Calculated properties

the water-solvated [Au(C2H4NO2)(H2O)] complex (linear, singlet, ligand bound by 1 amine N; ligand, in any protonation state: glycinate) was studied in B3LYP-D4/C-PCM with 12 explicit outer waters, where its mean gold–amine nitrogen bond length equals 2.046 angstrom, its Au–water bond distance (avg.) equals 2.071 angstrom, its number of hydrogen bonds accepted from the solute by outer-shell water molecules equals 4 and its number of H-bonds accepted from outer-shell waters equals 5.